Simulation summary

[SCAN+rVV10] KSe2Tl (No. 140), Hg atom occupying a Tl lattice site (Hg_Tl), 1 in 8: calculated max. energy gap near EF = 1.245 eV, calculated ε(lowest unoccupied) − ε(highest occupied) = 0.000 eV
[vdW-DF3-opt2] AuCa4Pt (No. 15): density of electronic states g(E) within roughly 0.4 eV on either side of the Fermi level = 0.597 states/eV per atom
[WC] Au2BaBiSb (No. 129), (100) surface plane, 9.9 Å film: density of electronic states g(E) within roughly 0.2 eV on either side of the Fermi level = 0.387 states/eV per atom
[r²SCAN] Ti3V8Zr (No. 156): density of electronic states g(E) within roughly 0.4 eV on either side of the Fermi level = 1.798 states/eV per atom
[optB88-vdW] Ru2V5 (No. 12), (100) surface plane, 9.3 Å film (remark: doubtful: it includes the strain energy of another functional's geometry): surface energy γ = 3.26 J/m²
[PET-OMat-S (machine-learned potential)] FeCoNi3 (I4mm), (100) surface, 3.7 Å film: surface energy γ = 2.42 J/m²
[GGA-PBEsol] Ba5O4 (No. 87), (101) surface plane, 9.3 Å film: work function φ = 2.34 eV
[SCAN+rVV10] HfNb2O8Ti (No. 44), (100) surface plane, 10.1 Å film: density of electronic states g(E) within roughly 0.2 eV on either side of the Fermi level = 0.432 states/eV per atom
[r²SCAN] PdNiSn4 (P21/c), (010) surface, 3.5 Å film: density of electronic states g(E) within roughly 0.2 eV on either side of the Fermi level = 0.698 states/eV per atom
[r²SCAN] AlMg4Sc5 (No. 123), (110) surface plane, 5.0 Å film: surface energy γ = 1.17 J/m²
[SevenNet-l3i5 (machine-learned potential)] CuLa2Si2Zn (No. 187): ΔHf = -0.65 eV atom⁻¹
[GGA-PBEsol] BPt (No. 164), (11-20) surface plane, 6.1 Å film: work function φ = 5.07 eV